DFT results

Calculations on cubic Y₄PdCd (space group F-43m) with r2SCAN yield a modulus of rigidity (G) of 27 GPa and an elastic modulus of 69 GPa.

Calculations on monoclinic BaZn₂(PO₄)₂ (space group P2₁/c) with r2SCAN yield a modulus of rigidity (G) of 23 GPa and an elastic modulus of 62 GPa.